* YSc$_{3}$AlN$_{5}$ (R3m, No. 160), neutral vacancy on the Sc sublattice (site 2 of 3), 30-atom host supercell: GGA-PBE mean outward shift of the defect site's first shell of neighbours 0.158 Å, largest shift of a host atom 0.177 Å
* ordered Mg$_{0.5}$Zn$_{0.5}$O (Cm, No. 8), (010) surface, film 8.1 angstroms in thickness: HSE03 electron affinity 3.04 eV
* Re$_{3}$MoO$_{12}$ (P4/mmm, No. 123), neutral vacancy on the O sublattice (site 1 of 4), 32-atom supercell, elemental reference states: DFT-LDA (remark: doubtful: it includes the strain energy of another functional's geometry) formation energy 4.41 eV
* HfTiN2 (P4/mmm), Sn substituting for Ti, 1 in 8: r2SCAN meta-GGA lattice constant a 3.131 Å, lattice constant c 4.423 Å, mean distance from the doped site to its 6 nearest neighbours 2.205 Å, change in volume per atom 1.939 %
* α-Ti (P6$_{3}$/mmc, No. 194), (0001) surface, film 11.5 angstroms in thickness: GGA-PBEsol surface energy 2.14 J/m²; vs experiment: Ti (P63/mmc): mean surface energy 1.7 J/m²
* BaSrCd$_{2}$As$_{4}$O$_{14}$ (P1, No. 1): GGA-PBEsol density 5.178 g/cm³, mean distance to the nearest neighbour 1.834 Å, lattice constant a 5.829 Å, lattice constant b 7.229 Å, lattice constant c 7.627 Å, mean distance from Ba to its 9 nearest neighbours 2.824 Å
* ordered Sn$_{0.5}$Si$_{0.5}$ (Cmc2$_{1}$, No. 36): optB88-vdW volume 28.1 Å³ per atom
* MgSiO$_{3}$, thin film exposing the (100) face, thickness: approx. 12 Å, indexing: ordered cell, substitution: S for outermost O: HSEsol electron affinity 2.98 eV
* pyrite-type RuS$_{2}$ (Pa-3, No. 205), (001) surface, film 5.6 angstroms in thickness: GGA-PBEsol ionization energy 5.01 eV
* monoclinic TaTe$_{2}$ (C2/m, No. 12), neutral vacancy on the Te sublattice (site 1 of 3), 27-atom host supercell: PBE+D3(BJ) density of states within about 0.4 eV of the Fermi level 0.431 states/eV per atom
* LiNaAg$_{2}$O$_{2}$ (C2/c, No. 15), Co-on-Li substitution, site fraction 1/4: GGA-PBE (remark: doubtful: the moment doesn't fit the electron count, so bands are partly filled on this k-mesh) net spin moment of the cell 2.969 μB, largest spin moment on one atom 2.214 μB
* GaAl$_{4}$As$_{4}$Sb (R3m, No. 160), (11-20) surface, film 8.3 angstroms in thickness: optB88-vdW electron affinity 4.07 eV